crystal & symmetry & method & remark & result & lab value \\
\hline
YNi4As2 & P42/mnm & the RPA on formation and cohesion (on r²SCAN's orbitals) & from grey As & formation energy by the RPA -0.652 eV per atom & - \\
HfMnFe$_{4}$ & F-43m & the RPA on formation and cohesion (on r²SCAN's orbitals) & from α-Mn & formation energy by the RPA -0.159 eV per atom & - \\
Ba$_{2}$InGaO$_{5}$ & Imma & the RPA on formation and cohesion (on r²SCAN's orbitals) & from fcc In & formation energy by the RPA -2.52 eV per atom & - \\
CsGa2 & P21/m & the RPA on formation and cohesion (on r²SCAN's orbitals) & - & formation energy by the RPA -0.099 eV per atom & - \\
YBr$_{2}$Cl & C2/m & the RPA on formation and cohesion (on r²SCAN's orbitals) & - & formation energy by the RPA -2.30 eV per atom; cohesive energy by the RPA 4.24 eV per atom & - \\
ZrNi$_{2}$Al$_{5}$ & I4/mmm & the RPA on formation and cohesion (on r²SCAN's orbitals) & from hcp Zr & formation energy by the RPA -0.591 eV per atom & - \\
Gd2S3-type scandium oxide & - & the RPA on formation and cohesion (on r²SCAN's orbitals) & - & formation energy by the RPA -3.72 eV per atom; cohesive energy by the RPA 6.77 eV per atom & Sc2O3 (Ia-3): formation enthalpy = -1906.7 kJ/mol, or -3.9523 eV/atom (298 K), cohesive energy = 7.07 eV per atom (heats of formation) \\
Hf$_{3}$ZrO & Cm & the RPA on formation and cohesion (on r²SCAN's orbitals) & from hcp Zr & formation energy by the RPA -1.11 eV per atom & - \\
ScPt$_{2}$B & P6$_{2}$22 & the RPA on formation and cohesion (on r²SCAN's orbitals) & - & formation energy by the RPA -0.91 eV per atom; cohesive energy by the RPA 6.08 eV per atom & - \\
K$_{2}$CuVS$_{4}$ & Fddd & the RPA on formation and cohesion (on r²SCAN's orbitals) & - & formation energy by the RPA -1.127 eV per atom & - \\
ZrMnSi & Pnma & the RPA on formation and cohesion (on r²SCAN's orbitals) & from hcp Zr and α-Mn & formation energy by the RPA -0.724 eV per atom & - \\
TiRu$_{3}$Be$_{8}$ & P3m1 & the RPA on formation and cohesion (on r²SCAN's orbitals) & from hcp Ti & formation energy by the RPA -0.424 eV per atom & - \\
NbV$_{2}$C & Cmcm & the RPA on formation and cohesion (on r²SCAN's orbitals) & - & formation energy by the RPA -0.40 eV per atom & - \\
AgZnAl & P2$_{1}$/m & the RPA on formation and cohesion (on r²SCAN's orbitals) & - & formation energy by the RPA -0.03 eV per atom; cohesive energy by the RPA 2.38 eV per atom & - \\
rock-salt SrTe & Fm-3m & the RPA on formation and cohesion (on r²SCAN's orbitals) & - & formation energy by the RPA -2.02 eV per atom; cohesive energy by the RPA 3.90 eV per atom & cohesive energy = 660 kJ/mol (heats of formation) \\
beryllium telluride (BeTe) & F-43m & the RPA on formation and cohesion (on r²SCAN's orbitals) & - & formation energy by the RPA -0.567 eV per atom; cohesive energy by the RPA 3.27 eV per atom & cohesive energy = 661 kJ/mol, or 3.43 eV per atom (heats of formation) \\
sodium orthothioborate (Na$_{3}$BS$_{3}$) & C2/c & the RPA on formation and cohesion (on r²SCAN's orbitals) & - & formation energy by the RPA -1.18 eV per atom; cohesive energy by the RPA 3.58 eV per atom & - \\
TiV$_{2}$ & I4/mmm & the RPA on formation and cohesion (on r²SCAN's orbitals) & from hcp Ti & formation energy by the RPA 0.19 eV per atom & - \\
Mg3InN & Pm-3m & the RPA on formation and cohesion (on r²SCAN's orbitals) & from fcc In & formation energy by the RPA -0.39 eV per atom & - \\
BaCa2As2 & P-3m1 & the RPA on formation and cohesion (on r²SCAN's orbitals) & - & formation energy by the RPA -1.34 eV per atom; cohesive energy by the RPA 3.45 eV per atom & - \\
Pd$_{8}$In & I4/mmm & the RPA on formation and cohesion (on r²SCAN's orbitals) & from fcc In & formation energy by the RPA -0.252 eV per atom & - \\
BaSeF & Cmce & the RPA on formation and cohesion (on r²SCAN's orbitals) & - & formation energy by the RPA -2.87 eV per atom; cohesive energy by the RPA 4.50 eV per atom & - \\
PtIn & C2/m & the RPA on formation and cohesion (on r²SCAN's orbitals) & from fcc In & formation energy by the RPA -0.554 eV per atom & - \\
Li$_{5}$PS & P6$_{3}$/mmc & the RPA on formation and cohesion (on r²SCAN's orbitals) & - & formation energy by the RPA -1.11 eV per atom; cohesive energy by the RPA 3.00 eV per atom & - \\